DFT results

crystal; case; theory; magnetic moment within the Mo's atomic spheres (at 135.08 fs) [μB]; magnetic moment within the Mo's atomic spheres (at 177.55 fs) [μB]; magnetic moment within the Mo's atomic spheres (at 237 fs) [μB]
clean Mo(100) surface after addition of 7.6 S/nm²; recoil ejection of Mo from the surface, kick along the outward normal to Mo, 9 Mo-Mo and 4 Mo-S bonds to the surface, 1.25 Å below the highest atom, 0.79 nm² cell at 0 K, one trajectory at 8.432 eV recoil; r2SCAN molecular dynamics; 4.33; 4.46; 4.56